Computed values

When monoclinic BaPdSe2O6 [C2/c] is calculated with r2SCAN+rVV10, the formation energy is -1.43 eV per atom.
When cubic InNi4Zr [F-43m] is calculated with DFT (PBEsol), the formation energy is -0.42 eV per atom.
When GeSeS [P21/c] is calculated with r2SCAN+rVV10, the hydrogenic acceptor binding energy is 245.9 meV, the aB* of a hydrogen-like acceptor is 4.0 Å, the ionisation energy of a hydrogen-like donor is 178.4 meV, the aB* of a hydrogen-like donor is 5.6 Å and the static permittivity εs in the screened Coulomb potential of a point charge is 7.3.
We ran the study of adsorption in the RPA (on RPBE's orbitals and structures) on the cubic Rh2Ge (111) surface [Fm-3m] (sites: 2) and found that its RPA site-preference energy of CO (top minus best other site) is -0.38 eV.
When the tetragonal InTh2 (101) surface [I4/mcm] is calculated with r2SCAN+rVV10, the work function Φ is 3.34 eV.
When hexagonal Nb3AsTe3 [P63/m] is calculated with DFT (PBEsol), the formation energy is -0.59 eV per atom.
When orthorhombic WV [Cmmm] is calculated with DFT (r2SCAN), the volume is 14.6 Å³/atom.
When orthorhombic Pa2Pb2O7 [Cmmm] is calculated with an optimally tuned hybrid with spin-orbit coupling, the calculated E_gap is 3.37 eV.
When monoclinic ruthenium tetraphosphide is calculated with r2SCAN+rVV10, the ρ is 4.86 g/cc, the energy relative to competing phases is 16 meV per atom and the atomization energy per atom is 4.70 eV per atom. As measured, it has a density of 4.86 g/cm³ (r (CdP4 type), 298 K, X-ray density).
When Ag8Mg16GaAl7Te32 [I-42m] is calculated with HSEsol, the volume is 31.4 Å³/atom.
We ran r2SCAN+U on Ca3HgCo16O32 [P1] (remark: with spin-orbit coupling) and found that its energy relative to competing phases is 66 meV per atom.
We ran DFT (r2SCAN) on triclinic ZrLu2O5 [P-1] and found that its modulus of rigidity (G) is 77 GPa and its E is 200 GPa.
When Ca2Fe2Ni15 [R-3m] is calculated with DFT (r2SCAN), the site magnetic moment (max.) is 3.05 μ_B, the spontaneous magnetization is 0.72 T, the absolute value of the spin polarization at EF is 67 % and the energetic preference for ferromagnetism over the lowest-lying alternative ordering is 20 meV per magnetic atom.
We ran DD-RSH-CAM on orthorhombic CdDyRbSe3 [Cmcm] (remark: 4f levels left out) and found that its calculated E_gap is 3.66 eV.
We ran DFT (r2SCAN) on the hexagonal Ga3Ti5Mg (10-10) surface [P63/mcm] (remark: on the Ti2Ga side of (10−10), with the saddle 0.60 eV below the gas) and found that its H2O dissociation barrier starting from the gas-phase molecule at the r2SCAN level is 0.00 eV.
When monoclinic Ag3YCl6 [C2/m] is calculated with PBE0, the Eg^PBE0 is 4.40 eV.
We ran DFT (r2SCAN) on the hexagonal CuCaSb (10-10) surface [P63/mmc] (slab: large) and found that its O adsorption energy (r2SCAN) is 0.16 eV.
We ran the study of a defect (r2SCAN, against HSE06's band edges) on a Fe dopant on an Al site in triclinic AlInCu2SeS3 [P1] and found that its mid-gap defect formation energy in the most favourable chemical-potential limit is 0.08 eV and its defect formation energy at mid-gap on the lowest-energy site under the most favorable growth conditions is 0.08 eV.
We ran r2SCAN+rVV10 on orthorhombic IrSr3 [Pnma] and found that its bulk elastic modulus is 27 GPa.
We ran DFT (r2SCAN) on cubic Bi3Sc4 [I-43d] and found that its volume is 25.3 Å³/atom.
We ran HSE06+D3 on trigonal Zr3Te2S4 [P-3m1] and found that its ρ is 5.19 g/cc and its energy relative to competing phases is 47 meV per atom.
We ran the study of a defect (r2SCAN+rVV10, against HSE06's band edges) on interstitial H in SnGeTe2 [Pm] and found that its mid-gap defect formation energy in the most favourable chemical-potential limit is 1.36 eV.
We ran derived from r2SCAN, and from the RPA on the lowest face (on RPBE's orbitals, with r2SCAN's relaxation) on trigonal GaCaGeH [P3m1] and found that its Griffith fracture toughness (RPA) is 0.391 MPa √m.
We ran r2SCAN+rVV10 on trigonal Mg2BaP2 [P-3m1] and found that its volume is 24.9 Å³/atom.
When orthorhombic Hf8Cr8CdAg7S32 [Fmm2] is calculated with DFT (r2SCAN) (remark: the magnetic order is undecided), the site magnetic moment (max.) is 2.85 μ_B, the spontaneous magnetization is 0.25 T, the absolute value of the spin polarization at EF is 57 % and the energetic preference for ferromagnetism over the lowest-lying alternative ordering is 2 meV per magnetic atom.
We ran DFT (r2SCAN) on monoclinic LuKGe2O6 [C2/c] and found that its volume is 14.0 Å³/atom.
When triclinic Bi16AlO39S7F [P1] (treated as non-magnetic) is calculated with hybrid DFT (HSE06), the volume is 14.7 Å³/atom.
When the (110) surface of Co2VSn [Fm-3m] (no spin) is calculated with DFT (r2SCAN), the surface energy per unit area is 1.25 J m⁻².
We ran r2SCAN+U on the (10-11) surface of MgMnHf2O6 [R3] (remark: with the H2O and NH3 split) and found that its H2O adsorption energy minus NH3 adsorption energy on a metal/metalloid cation is -0.68 eV.
When the (01-12) surface of delafossite AgInO2 [R-3m] is calculated with DD-RSH-CAM, as a correction to r2SCAN+rVV10, the depth of the valence band maximum below the vacuum level from DD-RSH-CAM is 6.82 eV and the depth of the DD-RSH-CAM conduction band minimum below the vacuum level is 4.39 eV.
We ran DFT (r2SCAN) on the orthorhombic CoMnB (111) surface [Fmmm] and found that its surface energy per unit area is 2.27 J m⁻².
When monoclinic Al18Ni9Mn8Cr [C2/m] is calculated with DFT (r2SCAN), the calculated E_gap is 0.00 eV.